First-principles data

compound  symmetry  case  theory  remark  result
ordered Mg0.4Hg0.2Zn0.4S  R3m  -  HSE06  -  theoretical energy band gap 2.2 eV
MnCo  Pm-3m  +3.6% biaxial strain in the (110) plane  HSE06  doubtful  lowest optical phonon frequency at Γ (imaginary shown as negative) 198.9 cm^-1
NaLi7O4  Imm2  -  HSE06  doubtful: the cell and its end members may not have kept one structure  ΔH_mix relative to Li2O (P42/mnm) and Na2O (P42/mnm) 31.02 meV per atom
CaTaO3  P4/mbm  -  MACE-MPA-0 (machine-learned potential)  -  polycrystalline shear modulus in the Voigt-Reuss-Hill approximation 60.32 GPa; Hill-averaged Young's modulus 163.4 GPa; stiffness matrix element C11 235.4 GPa; stiffness matrix element C12 178.5 GPa; stiffness matrix element C13 117.2 GPa; stiffness matrix element C33 409.6 GPa
Sc2RuCo3  R-3m  -  SCAN+rVV10  -  ΔH_f -0.4 eV atom⁻¹
CdHfN2  R-3m  -  LDA  -  theoretical energy band gap 2.0 eV
ordered In0.25Al0.75P0.75Sb0.25  P3m1  -  rVV10  doubtful: the gap is so narrow that the bands may be inverted  directional harmonic mean hole mass ⟨1/m_h*⟩⁻¹ 0.246 m0
Ag3In  I4/mmm  -  HSE06  -  ΔH_f -0.1 eV atom⁻¹